Simulation summary

## L12 Pb$_{3}$La
r2SCAN results
mean La Bader volume: 24.6 Å^3
mean Pb Bader volume: 32.2 Å^3

## InPbKCl$_{4}$ [I4mm]
r²SCAN+rVV10 results
mean K Bader volume: 23.3 Å^3
mean Pb Bader volume: 23.1 Å^3
mean In Bader volume: 39.5 Å^3
mean Cl Bader volume: 36.6 Å^3

## Ga$_{3}$Nb$_{4}$Sc$_{2}$C$_{3}$ [C2/c]
r2SCAN results
mean Sc Bader volume: 11.0 Å^3
mean Nb Bader volume: 14.0 Å^3
mean Ga Bader volume: 21.9 Å^3
mean C Bader volume: 12.6 Å^3

## C$_{13}$H$_{17}$FO$_{3}$S [P2$_{1}$]
r²SCAN+rVV10 results
mean C Bader volume: 9.4 Å^3
mean H Bader volume: 6.7 Å^3
mean O Bader volume: 16.8 Å^3
mean S Bader volume: 5.5 Å^3
mean F Bader volume: 16.4 Å^3

## C$_{11}$H$_{17}$Cl$_{3}$O$_{4}$ [P2$_{1}$]
r²SCAN+rVV10 results
mean C Bader volume: 7.3 Å^3
mean H Bader volume: 6.0 Å^3
mean O Bader volume: 15.4 Å^3
mean Cl Bader volume: 29.7 Å^3

## TlNbV2O8 [Pnma]
r2SCAN results
mean Tl Bader volume: 30.8 Å^3
mean Nb Bader volume: 8.9 Å^3
mean V Bader volume: 7.7 Å^3
mean O Bader volume: 16.5 Å^3

## Ag2CdI4 [I-42m]
r²SCAN+rVV10 results
mean Ag Bader volume: 25.3 Å^3
mean Cd Bader volume: 23.1 Å^3
mean I Bader volume: 45.7 Å^3

## Al$_{3}$Ga$_{4}$ZnBa$_{2}$ [P$\bar{4}$m2]
r2SCAN results
mean Ba Bader volume: 26.2 Å^3
mean Zn Bader volume: 19.3 Å^3
mean Ga Bader volume: 26.5 Å^3
mean Al Bader volume: 15.8 Å^3

## Ir$_{2}$La$_{3}$Ca$_{2}$ [C2/m]
r2SCAN results
mean Ca Bader volume: 18.5 Å^3
mean La Bader volume: 32.4 Å^3
mean Ir Bader volume: 39.6 Å^3

## Sn$_{2}$CrKCl$_{8}$ [P$\bar{1}$]
r²SCAN+U+rVV10 results
mean K Bader volume: 22.2 Å^3
mean Cr Bader volume: 9.1 Å^3
mean Sn Bader volume: 23.8 Å^3
mean Cl Bader volume: 29.6 Å^3

## C$_{10}$H$_{16}$N$_{2}$O$_{8}$Pd [P1]
r²SCAN+rVV10 results
mean N Bader volume: 11.4 Å^3
mean H Bader volume: 4.5 Å^3
mean Pd Bader volume: 17.8 Å^3
mean C Bader volume: 6.5 Å^3
mean O Bader volume: 15.6 Å^3

## Pt$_{4}$Co$_{3}$Fe [Pmma]
r2SCAN results
mean Fe Bader volume: 9.6 Å^3
mean Co Bader volume: 10.1 Å^3
mean Pt Bader volume: 17.0 Å^3

## NaSi3BO8 [P-1]
r2SCAN results
mean Na Bader volume: 8.8 Å^3
mean Si Bader volume: 2.7 Å^3
mean B Bader volume: 1.1 Å^3
mean O Bader volume: 16.1 Å^3

## Pd$_{3}$Sc$_{2}$Si$_{4}$ [Cmce]
r2SCAN results
mean Sc Bader volume: 11.2 Å^3
mean Pd Bader volume: 18.6 Å^3
mean Si Bader volume: 15.4 Å^3

## CuSbTe [C2/m]
r²SCAN+rVV10 results
mean Cu Bader volume: 15.5 Å^3
mean Sb Bader volume: 31.6 Å^3
mean Te Bader volume: 36.6 Å^3

## RbIn3Br6 [P21/c]
r²SCAN+rVV10 results
mean Rb Bader volume: 29.1 Å^3
mean In Bader volume: 26.4 Å^3
mean Br Bader volume: 38.1 Å^3